When trigonal In₂NP (P3m1) (P3m1 order with 50% unlike pairs) is calculated with DFT-r2SCAN, the average volume per atom is 20.4 Å³ per atom. When hexagonal Mg₆ZnGa₂ (P6̄2m) is calculated with DFT-PBEsol, the average volume per atom is 19.4 Å³ per atom. When hexagonal CoPtFe₆ (P6̄m2) is calculated with EAM (force field) (remark: not the ground state), the average volume per atom is 11.6 Å³ per atom. We ran DFT-PBEsol on InGa3N2As2 (Cm) (at 3 GPa) and found that its average volume per atom is 17.0 Å³ per atom. When tetragonal Fr₂NaLiSe₂ (P4̄m2) (+1.5% uniaxial strain along [100]) is calculated with DFT-HSE06, the average volume per atom is 33.1 Å³ per atom. When cubic Pb₇SnSe₈ (Fm3̄m) (+1% biaxial strain in the (001) plane) is calculated with rSCAN, the average volume per atom is 29.5 Å³ per atom. We ran DFT-r2SCAN on cubic AgBC₄N₄ (P4̄3m) (-0.8% uniaxial strain along [001]) and found that its average volume per atom is 18.9 Å³ per atom. We ran DFT-HSE06 on trigonal Ni₂AuCuSn₄ (P3̄m1) and found that its average volume per atom is 18.6 Å³ per atom.